With r2SCAN, we obtain for nickel germanide (NiGe) (Pnma) (MnP-type structure, axes b < a < c, in tension along [001], other stresses relaxed) a volume change (at 1% tensile strain) of 0.4 %, a volume change (at 2.5% tensile strain) of 1.0 %, a volume change (at 5% tensile strain) of 1.9 %, a volume change (at 6.2% tensile strain) of 2.3 %, a volume change (at 6.9% tensile strain) of 2.6 % and a volume change (at 7.5% tensile strain) of 2.8 %.